We ran r²SCAN on Li2ZnGe in F-43m (remark: signs depend on the cell's orientation) and found that its piezoelectric strain constant d14 is -13.2 pC/N. We ran r²SCAN on Li4Zn(NH2)6 in C2221 (remark: signs depend on the cell's orientation) and found that its piezoelectric strain constant d14 is -1.2 pC/N, its piezoelectric strain constant d25 is 2.1 pC/N and its piezoelectric strain constant d36 is -0.2 pC/N. We ran r²SCAN on NaAlP2S6 in Fdd2 (remark: signs depend on the cell's orientation) and found that its piezoelectric strain constant d15 is -8.1 pC/N, its piezoelectric strain constant d24 is 3.5 pC/N, its piezoelectric strain constant d31 is -6.4 pC/N, its piezoelectric strain constant d32 is 3.3 pC/N and its piezoelectric strain constant d33 is 1.4 pC/N. When ZnGa2Te2Se2 in C2 is calculated with r²SCAN+rVV10 and r²SCAN (remark: signs depend on the cell's orientation), the piezoelectric strain constant d14 is 0.9 pC/N, the piezoelectric strain constant d16 is -3.4 pC/N, the piezoelectric strain constant d21 is -0.4 pC/N, the piezoelectric strain constant d22 is -0.9 pC/N, the piezoelectric strain constant d23 is 1.6 pC/N and the piezoelectric strain constant d25 is 1.1 pC/N. When YFeSbO6 in P312 is calculated with r²SCAN+U and PBEsol+U (remark: signs depend on the cell's orientation), the piezoelectric strain constant d14 is 2.0 pC/N and the piezoelectric strain constant d22 is -3.4 pC/N.